DFT results

Within PBEsol, tetragonal ordered Hf0.5Zr0.5SiAs (space group P4mm) is found to have a formation energy from the elements of -0.81 eV/atom.

C10H14FeN4O12 (space group P-1) was studied in r2SCAN+rVV10, where its magnetic moment per atom equals 0.10 μB per atom.

orthorhombic KCaTa2O6 (space group Cmmm) was studied in PBEsol, where its formation energy from the elements equals -2.88 eV/atom.

Within r2SCAN, monoclinic ZrTaCoNi3 (space group Cc) is found to have a V/N of 13.1 A^3/atom.

NbW3S3Se5 (space group P3m1) was studied in HSE06+D3(BJ) (remark: doubtful: it includes the strain energy of another functional's geometry), where its formation energy from the elements equals -0.81 eV/atom.

orthorhombic ordered In0.2Ga0.8P0.8Sb0.2 (space group Imm2) (+2% biaxial strain in the (001) plane) was studied in HSE06, where its longest Sb bond length in the first coordination shell equals 2.728 Å and its strain component in the direction normal to (001) equals -1.854 %.

tetragonal Au2In3Sn2 (space group I4mm) was studied in PBEsol, where its formation energy from the elements equals -0.08 eV/atom.

trigonal HfVMo2N4 (space group P3m1) was studied in PBEsol, where its V/N equals 9.9 A^3/atom.